Simulation summary

Q: What does r2SCAN meta-GGA give for Ca5 O15 Ta4 [P-3c1, no. 165]?
A: The mass density is 6.39 g/cm3, the E_compound − E_competing phases is 59 meV per atom and the cohesive energy E_c is 6.81 eV per atom.

Q: What does r2SCANh give for Ca1 Pd2 Si2 [I4/mmm, no. 139]?
A: The mass density is 5.93 g/cm3 and the E_compound − E_competing phases is -28 meV per atom.

Q: What does r2SCAN meta-GGA give for perovskite DyFeO₃?
A: The mass density is 7.92 g/cm3 and the E_compound − E_competing phases is -7 meV per atom.
As measured, DyFeO3 (Pnma) has a density of 7.84 g/cm³ (orthorhombic perovskite).

Task: estimate the r2SCAN+rVV10 result for CaH [P4/nmm].
Answer: mass density 1.64 g/cm3, E_compound − E_competing phases 27 meV per atom, cohesive energy E_c 2.77 eV per atom and DOS at the Fermi level 0.46 per eV per atom

Q: What does r2SCAN meta-GGA give for Fe16 Hf6 Si7 [Fm-3m, no. 225]?
A: The mass density is 9.30 g/cm3, the E_compound − E_competing phases is 63 meV per atom, the cohesive energy E_c is 5.42 eV per atom and the DOS at the Fermi level is 0.69 per eV per atom.

Q: What does r2SCAN+rVV10 give for As1 Li2 Rb1 Se4 [I-42m, no. 121]?
A: The mass density is 3.86 g/cm3, the E_compound − E_competing phases is 9 meV per atom and the cohesive energy E_c is 3.13 eV per atom.

Task: estimate the r2SCAN+rVV10 result for Cu2 Si1 Te3 [Cc, no. 9].
Answer: mass density 5.82 g/cm3, E_compound − E_competing phases 21 meV per atom and cohesive energy E_c 3.52 eV per atom
When Cu2 Si1 Te3 (phase not stated) is measured, the density is 5.47 g/cm³.

Q: What does r2SCAN meta-GGA give for Zr5AlPb3 [P63/mcm]?
A: The mass density is 9.15 g/cm3, the E_compound − E_competing phases is -26 meV per atom, the cohesive energy E_c is 4.95 eV per atom and the DOS at the Fermi level is 0.63 per eV per atom.

Task: estimate the r2SCAN meta-GGA result for B2 Ti1 W1 [Amm2, no. 38].
Answer: mass density 10.28 g/cm3, E_compound − E_competing phases 12 meV per atom, cohesive energy E_c 7.07 eV per atom and DOS at the Fermi level 0.18 per eV per atom

Q: What does r2SCAN meta-GGA give for CoIr3 [P63/mmc]?
A: The mass density is 19.43 g/cm3, the E_compound − E_competing phases is 46 meV per atom, the cohesive energy E_c is 6.48 eV per atom and the DOS at the Fermi level is 0.84 per eV per atom.

Task: estimate the DFT (PBEsol) result for O4 W1 Zn1 [P2/c, no. 13].
Answer: mass density 7.95 g/cm3 and E_compound − E_competing phases -30 meV per atom
When it is measured, the density is 7.8 g/cm³ (experimental density).

Task: estimate the r2SCAN meta-GGA result for Bi6 O8 S1 [C2/m, no. 12].
Answer: mass density 8.26 g/cm3, E_compound − E_competing phases 79 meV per atom and cohesive energy E_c 3.75 eV per atom